- hydroxylated α-cristobalite SiO2(101) (single silanols, 4.9 OH/nm²), band of the symmetric C-H stretch of CH3 bonded to Al (3 modes per cell) at the reacting site after the step O-SiMe3* + [AlMe2(OiPr)]2 → O-Al2Me3(OiPr)2* + SiMe4 (earlier: SiMe3(NMe2) binds at O-H and loses NMe2 as HNMe2), A_cell = 1.6 nm²: rev-vdW-DF2 (remark: the product may have lower forms) mean length of the stretching bonds 1.105 Å